Calculated properties

AgBaLaSTe2 [Cmcm, no. 63] was studied in r²SCAN+rVV10, where its 1D u_rms(Ag) at 298 K equals 0.128 angstrom, its 1D u_rms(Ba) at 298 K equals 0.107 angstrom, its 1D u_rms(La) at 298 K equals 0.092 angstrom, its 1D u_rms(Te) at 298 K equals 0.100 angstrom and its 1D u_rms(S) at 298 K equals 0.099 angstrom.
Within r2SCAN meta-GGA, Ga3Ti2Zr3 [P63/mcm, no. 193] is found to have a 1D u_rms(Zr) at 298 K of 0.071 angstrom, a 1D u_rms(Ti) at 298 K of 0.074 angstrom and a 1D u_rms(Ga) at 298 K of 0.079 angstrom.
CaB2S4 [Cccm] was studied in r2SCAN meta-GGA, where its 1D u_rms(Ca) at 298 K equals 0.104 angstrom, its 1D u_rms(B) at 298 K equals 0.086 angstrom and its 1D u_rms(S) at 298 K equals 0.086 angstrom.
Cl9RbW3 [P-3, no. 147] was studied in r²SCAN+U, where its 1D u_rms(Rb) at 298 K equals 0.217 angstrom, its 1D u_rms(W) at 298 K equals 0.132 angstrom and its 1D u_rms(Cl) at 298 K equals 0.163 angstrom.
Cu2F6In [Pnnm, no. 58] was studied in r2SCAN meta-GGA, where its 1D u_rms(Cu) at 298 K equals 0.119 angstrom, its 1D u_rms(In) at 298 K equals 0.108 angstrom and its 1D u_rms(F) at 298 K equals 0.137 angstrom.
BiGeO6Sb [P312, no. 149] was studied in r2SCAN meta-GGA, where its 1D u_rms(Bi) at 298 K equals 0.078 angstrom, its 1D u_rms(Ge) at 298 K equals 0.063 angstrom, its 1D u_rms(Sb) at 298 K equals 0.060 angstrom and its 1D u_rms(O) at 298 K equals 0.080 angstrom.
Ba2O2Se2Sn [I4/mmm, no. 139] was studied in r2SCAN meta-GGA, where its 1D u_rms(Ba) at 298 K equals 0.095 angstrom, its 1D u_rms(Sn) at 298 K equals 0.077 angstrom, its 1D u_rms(O) at 298 K equals 0.105 angstrom and its 1D u_rms(Se) at 298 K equals 0.093 angstrom.
Cr2GeNiO6 [R3, no. 146] was studied in r²SCAN+U, where its 1D u_rms(Ni) at 298 K equals 0.060 angstrom, its 1D u_rms(Cr) at 298 K equals 0.052 angstrom, its 1D u_rms(Ge) at 298 K equals 0.052 angstrom and its 1D u_rms(O) at 298 K equals 0.063 angstrom.
Within r²SCAN+rVV10, ordered InSb0.5P0.5 [I-42d, no. 122] is found to have a 1D u_rms(In) at 298 K of 0.114 angstrom, a 1D u_rms(Sb) at 298 K of 0.108 angstrom and a 1D u_rms(P) at 298 K of 0.103 angstrom.
MgTeO4 [Cmmm] was studied in r2SCAN meta-GGA, where its 1D u_rms(Mg) at 298 K equals 0.072 angstrom, its 1D u_rms(Te) at 298 K equals 0.053 angstrom and its 1D u_rms(O) at 298 K equals 0.075 angstrom.
Within r2SCAN meta-GGA, As7Re3 [Im-3m, no. 229] is found to have a 1D u_rms(Re) at 298 K of 0.057 angstrom and a 1D u_rms(As) at 298 K of 0.064 angstrom.
AcCl3 [P63/m, no. 176] was studied in r²SCAN+rVV10, where its 1D u_rms(Ac) at 298 K equals 0.099 angstrom and its 1D u_rms(Cl) at 298 K equals 0.115 angstrom.
Within r2SCAN meta-GGA, Ru3Ta [Pm-3m, no. 221] is found to have a 1D u_rms(Ta) at 298 K of 0.066 angstrom and a 1D u_rms(Ru) at 298 K of 0.060 angstrom.
Within r2SCAN meta-GGA, CuAs2O4 [P42/mbc] is found to have a 1D u_rms(Cu) at 298 K of 0.116 angstrom, a 1D u_rms(As) at 298 K of 0.121 angstrom and a 1D u_rms(O) at 298 K of 0.138 angstrom.
Within r2SCAN meta-GGA, ordered Mg0.5Zn0.5SiP2 [I-4, no. 82] is found to have a 1D u_rms(Mg) at 298 K of 0.101 angstrom, a 1D u_rms(Zn) at 298 K of 0.099 angstrom, a 1D u_rms(Si) at 298 K of 0.079 angstrom and a 1D u_rms(P) at 298 K of 0.083 angstrom.
Al2F2O4Sn [Pnma, no. 62] was studied in r2SCAN meta-GGA, where its 1D u_rms(Al) at 298 K equals 0.065 angstrom, its 1D u_rms(Sn) at 298 K equals 0.062 angstrom, its 1D u_rms(O) at 298 K equals 0.075 angstrom and its 1D u_rms(F) at 298 K equals 0.090 angstrom.
Within r2SCAN meta-GGA, Zr3GeO [Cmcm] is found to have a 1D u_rms(Zr) at 298 K of 0.063 angstrom, a 1D u_rms(Ge) at 298 K of 0.067 angstrom and a 1D u_rms(O) at 298 K of 0.074 angstrom.
I3O9Sc [R-3, no. 148] was studied in r²SCAN+rVV10, where its 1D u_rms(Sc) at 298 K equals 0.095 angstrom, its 1D u_rms(I) at 298 K equals 0.101 angstrom and its 1D u_rms(O) at 298 K equals 0.123 angstrom.
Within r2SCAN meta-GGA, Al3B6Ni20 [Fm-3m, no. 225] is found to have a 1D u_rms(Ni) at 298 K of 0.065 angstrom, a 1D u_rms(Al) at 298 K of 0.080 angstrom and a 1D u_rms(B) at 298 K of 0.071 angstrom.
AgCaS3Sc [P21/m, no. 11] was studied in r2SCAN meta-GGA, where its 1D u_rms(Ag) at 298 K equals 0.212 angstrom, its 1D u_rms(Ca) at 298 K equals 0.118 angstrom, its 1D u_rms(Sc) at 298 K equals 0.103 angstrom and its 1D u_rms(S) at 298 K equals 0.118 angstrom.
Within r2SCAN meta-GGA, pseudowollastonite-type SrGeO3 [C2/c] is found to have a 1D u_rms(Sr) at 298 K of 0.088 angstrom, a 1D u_rms(Ge) at 298 K of 0.077 angstrom and a 1D u_rms(O) at 298 K of 0.104 angstrom.
O6TeTiZn [P-31c, no. 163] was studied in r2SCAN meta-GGA, where its 1D u_rms(Zn) at 298 K equals 0.095 angstrom, its 1D u_rms(Ti) at 298 K equals 0.078 angstrom, its 1D u_rms(Te) at 298 K equals 0.063 angstrom and its 1D u_rms(O) at 298 K equals 0.077 angstrom.
Cu3Sb4Tb3 [I-43d, no. 220] was studied in r2SCAN meta-GGA, where its 1D u_rms(Tb) at 298 K equals 0.087 angstrom, its 1D u_rms(Cu) at 298 K equals 0.087 angstrom and its 1D u_rms(Sb) at 298 K equals 0.076 angstrom.
Within r²SCAN+rVV10, ordered InAs0.25P0.75 [Amm2, no. 38] is found to have a 1D u_rms(In) at 298 K of 0.104 angstrom, a 1D u_rms(As) at 298 K of 0.099 angstrom and a 1D u_rms(P) at 298 K of 0.096 angstrom.
FeO6ScTe [P42nm, no. 102] was studied in r²SCAN+U, where its 1D u_rms(Fe) at 298 K equals 0.064 angstrom, its 1D u_rms(Sc) at 298 K equals 0.065 angstrom, its 1D u_rms(Te) at 298 K equals 0.050 angstrom and its 1D u_rms(O) at 298 K equals 0.074 angstrom.
Within r2SCAN meta-GGA, CuS2 [Pnnm, no. 58] is found to have a 1D u_rms(Cu) at 298 K of 0.109 angstrom and a 1D u_rms(S) at 298 K of 0.094 angstrom.
Within r2SCAN meta-GGA, YCuAl [P-62m] is found to have a 1D u_rms(Y) at 298 K of 0.082 angstrom, a 1D u_rms(Cu) at 298 K of 0.092 angstrom and a 1D u_rms(Al) at 298 K of 0.086 angstrom.
Mo4O15Y2 [P21/c, no. 14] was studied in r2SCAN meta-GGA, where its 1D u_rms(Y) at 298 K equals 0.084 angstrom, its 1D u_rms(Mo) at 298 K equals 0.089 angstrom and its 1D u_rms(O) at 298 K equals 0.127 angstrom.
Within r2SCAN meta-GGA, tetragonal Mg2O4Ti is found to have a 1D u_rms(Mg) at 298 K of 0.071 angstrom, a 1D u_rms(Ti) at 298 K of 0.065 angstrom and a 1D u_rms(O) at 298 K of 0.070 angstrom.
Within r²SCAN+rVV10, AgAlSe2 [P42/m] is found to have a 1D u_rms(Ag) at 298 K of 0.234 angstrom, a 1D u_rms(Al) at 298 K of 0.154 angstrom and a 1D u_rms(Se) at 298 K of 0.156 angstrom.
nickelaustinite (AsCaHNiO5) was studied in r²SCAN+U, where its 1D u_rms(Ca) at 298 K equals 0.087 angstrom, its 1D u_rms(Ni) at 298 K equals 0.073 angstrom, its 1D u_rms(H) at 298 K equals 0.139 angstrom, its 1D u_rms(As) at 298 K equals 0.066 angstrom and its 1D u_rms(O) at 298 K equals 0.088 angstrom.
Within r2SCAN meta-GGA, Si [C2/m, no. 12] is found to have a 1D u_rms(Si) at 298 K of 0.082 angstrom.